Computed values

slab model of the monoclinic ZrO2 (110) surface (P21/c, free-standing, 8 cation layers), 39 Å² surface cell, 3 HCl added to each of the top and bottom faces
functional: PBEsol on r²SCAN+rVV10 geometries
remark: not checked against measurements
surface energy (mean of both faces, relative to the crystal and free HCl at 0 K): -0.32 J/m2
energy relative to the bulk monoclinic (P21/c) phase and free HCl at 0 K: -95.5 meV per cation
energy change from the bare film (per HCl taken up, negative if favorable): -1.355 eV

TiSi(011) surface (Pnma), outer planes as cut: Ti2/Ti2/Si2/Si2 at depths of 0.0/0.7/1.5/2.1 Å, axes: 6.5 × 3.6 × 5.0 Å
functional: RPBE//rev-vdW-DF2
remark: not checked against measurements
surface energy (at mid-range chemical potentials): 2.84 J/m2

Cu (Fm-3m), (223) surface, unreconstructed, vicinal to (111)
functional: RPBE on rescaled PBEsol geometries
remark: not checked against measurements
surface energy: 1.21 J/m2
experiment: Cu (Fm-3m): mean surface energy 1.725 J/m² (crystal-vapor)

a free-standing (100) film of 5 cation layers cut from cubic (Fm-3m) HfO2, bare, held to its symmetry
functional: r²SCAN+rVV10
remark: not checked against measurements; keeps its phase only while its symmetry is held
surface energy (mean of both faces): 2.19 J/m2
energy relative to the bulk monoclinic (P21/c) phase: 898.8 meV per cation
energy above the lowest structure found for this film: 210 meV per cation
magnitude of the difference between its faces' vacuum levels: 0.00 eV

slab model of the monoclinic Hf0.5Zr0.5O2 (110) surface (P21/c, free-standing, 8 cation layers), plane-by-plane Hf/Zr ordering, uncovered surfaces
functional: r²SCAN+rVV10
remark: not checked against measurements
surface energy (mean of both faces): 1.80 J/m2
energy relative to the bulk monoclinic (P21/c) phase: 538.1 meV per cation
energy of the crystal that it was cut from relative to the bulk monoclinic (P21/c) phase: 0.4 meV per cation
magnitude of the difference between its faces' vacuum levels: 0.05 eV

free-standing (110) film of 3 cation layers cut from zinc blende (F-43m) AlN, indexed with a = 4.4 Å, b = 4.4 Å, c = 4.4 Å, no adsorbates
functional: HSE06 on r²SCAN+rVV10 geometries
remark: not checked against measurements
surface energy (mean of both faces): 2.55 J/m2
energy relative to the bulk wurtzite (P63mc) phase: 1478.1 meV per cation
energy of the crystal that it was cut from relative to the bulk wurtzite (P63mc) phase: 51.5 meV per cation
magnitude of the difference between its faces' vacuum levels: 0.00 eV

Rh2Si(001) surface (Pnma), outer planes as cut: Rh/Si/Rh/Rh at depths of 0.0/0.3/0.9/1.7 Å, axes: 5.5 × 3.9 × 7.4 Å
functional: rev-vdW-DF2
remark: not checked against measurements
surface energy: 2.39 J/m2

unsupported ultrathin film of rutile-phase TiO2 (P42/mnm) consisting of 6 cation planes parallel to (100), relaxed in-plane lattice parameters, as-cut surface areas, clean surfaces
functional: r²SCAN+rVV10
remark: not checked against measurements
surface energy (mean of both faces): 1.14 J/m2
magnitude of the difference between its faces' vacuum levels: 0.01 eV

ZrSi2 (Cmcm), (111) surface, outer planes as cut: Zr/Zr/Si/Si2 at depths of 0.0/0.7/0.9/1.7 Å, axes: 3.7 × 14.8 × 3.7 Å
functional: RPBE//rev-vdW-DF2
remark: not checked against measurements
surface energy (at mid-range chemical potentials): 2.09 J/m2

NiAl(100) surface (Pm-3m), outer planes as cut: Al/Ni/Al/Ni at depths of 0.0/1.4/2.9/4.3 Å
functional: RPBE//rev-vdW-DF2
remark: not checked against measurements
surface energy (at mid-range chemical potentials): 1.97 J/m2

NbSi2 (P6422), (0001) surface
functional: optB88-vdW//rev-vdW-DF2
remark: not checked against measurements
surface energy: 2.33 J/m2

WAl5(10-12) surface (P6_322), outer planes as cut: AlW/Al2/Al2/Al2 at depths of 0.0/0.5/1.0/1.5 Å
functional: rev-vdW-DF2
remark: not checked against measurements
surface energy (at mid-range chemical potentials): 2.19 J/m2
surface energy (Al-poor limit): 2.17 J/m2
surface energy (Al-rich limit): 2.20 J/m2

(110) slab in vacuum with 10 cation layers cleaved from bulk rock-salt MgO (space group Fm-3m), 2×2 cell, with 1 × (3 O replaced by 2 N) on each face per 50 Å² cell
functional: r²SCAN on r²SCAN+rVV10 geometries
remark: not checked against measurements
surface energy (mean of both faces, relative to the crystal and free NH3 and H2O at 0 K): 5.10 J/m2
energy relative to the bulk rock salt (Fm-3m) phase and free NH3 and H2O at 0 K: 789.5 meV per cation
energy change from the bare film (per 3 O replaced by 2 N, taking up NH3 and giving off H2O, negative if favorable): 7.996 eV
magnitude of the difference between its faces' vacuum levels: 0.01 eV

CuAl(111) surface (C2/m), outer planes as cut: Cu/AlCu/Cu/Al2 at depths of 0.0/0.3/0.7/1.4 Å, axes: 12.1 × 4.1 × 6.9 Å
functional: rev-vdW-DF2
remark: not checked against measurements
surface energy (at mid-range chemical potentials): 1.62 J/m2
surface energy (Al-poor limit): 1.58 J/m2
surface energy (Al-rich limit): 1.65 J/m2

Al3Ti (I4/mmm), (211) surface, outer planes as cut: Al/Al/Ti/Al at depths of 0.0/0.4/0.8/1.3 Å, axes: 3.8 × 3.8 × 8.6 Å
functional: rev-vdW-DF2
remark: not checked against measurements; the surface reconstructs far from this termination
surface energy (at mid-range chemical potentials): 2.01 J/m2
surface energy (Al-poor limit): 2.04 J/m2
surface energy (Al-rich limit): 1.97 J/m2

Al3Sc(243) surface, L12 structure, unreconstructed, vicinal to (111), lowest-energy edge termination in PBEsol at midway chemical potentials, whose least coordinated atom is Sc with 6 neighbours, with 0.33 more Sc atoms per period than the crystal and its terraces would have
functional: LDA on rescaled PBEsol geometries
remark: not checked against measurements
surface energy (chemical potentials midway between the pure elements' limits): 1.68 J/m2

Mo (Im-3m), (12 5 5)-oriented surface, off-cut from (211), not reconstructed
functional: r²SCAN+rVV10 on rescaled PBEsol geometries
remark: not checked against measurements
surface energy: 3.60 J/m2

TaSi2(10-10) surface (P6_422), outer planes as cut: Si2/Ta/Si2/Si at depths of 0.0/0.7/1.3/2.0 Å
functional: rev-vdW-DF2
remark: not checked against measurements
surface energy (at mid-range chemical potentials): 2.41 J/m2
surface energy (Si-poor limit): 2.48 J/m2
surface energy (Si-rich limit): 2.34 J/m2

free-standing SnO2(100) (α-PbO2-type parent phase, Pbcn, No. 60, thickness of 4 cation layers), indexed with a = 4.7 Å, b = 5.7 Å, c = 5.2 Å, no adsorbates
functional: LDA on r²SCAN+rVV10 geometries
remark: not checked against measurements
surface energy (mean of both faces): 1.94 J/m2
energy relative to the bulk rutile (P42/mnm) phase: 944.7 meV per cation
energy of the crystal that it was cut from relative to the bulk rutile (P42/mnm) phase: 36.8 meV per cation
magnitude of the difference between its faces' vacuum levels: 0.00 eV

free-standing α-Al2O3(10-10) thin film (corundum, R-3c, 12 cation layers), 3 adsorbed HF per face per 62 Å² surface unit cell, indices based on a 4.8 × 4.8 × 13.0 Å unit cell
functional: LDA on r²SCAN+rVV10 geometries
remark: not checked against measurements
surface energy (mean of both faces, relative to the crystal and free HF at 0 K): 0.46 J/m2
energy relative to the bulk α (corundum, R-3c) phase and free HF at 0 K: 73.7 meV per cation
energy change from the bare film (per HF taken up, negative if favorable): -2.738 eV

free-standing fluorite (Fm-3m) CeO2(110) slab with 8 cation layers, 42 Å² surface cell, 4 HF added to each of the top and bottom faces
functional: LDA on r²SCAN+rVV10 geometries
remark: not checked against measurements
surface energy (mean of both faces, relative to the crystal and free HF at 0 K): -1.15 J/m2
energy relative to the bulk cubic (fluorite, Fm-3m) phase and free HF at 0 K: -372.8 meV per cation
energy change from the bare film (per HF taken up, negative if favorable): -1.617 eV

NiSi2(100) surface (Fm-3m), outer planes as cut: Ni/Si2/Ni/Si2 at depths of 0.0/1.4/2.7/4.1 Å
functional: rev-vdW-DF2
remark: not checked against measurements; in this method the crystal is unstable against its neighbouring phases
surface energy (at mid-range chemical potentials): 1.87 J/m2
surface energy (Si-poor limit): 1.88 J/m2
surface energy (Si-rich limit): 1.87 J/m2

Ni2Si(101) surface (Pnma), outer planes as cut: Si/Ni/Ni/Ni at depths of 0.0/0.3/0.6/0.7 Å, axes: 5.0 × 3.7 × 7.0 Å
functional: r²SCAN+rVV10//rev-vdW-DF2
remark: not checked against measurements
surface energy: 2.36 J/m2

Pt2Si(301) surface (I4/mmm), outer planes as cut: Si/Pt/Pt/Si at depths of 0.0/0.3/1.0/1.3 Å, axes: 4.0 × 4.0 × 6.0 Å
functional: r²SCAN+rVV10//rev-vdW-DF2
remark: not checked against measurements
surface energy (at mid-range chemical potentials): 2.15 J/m2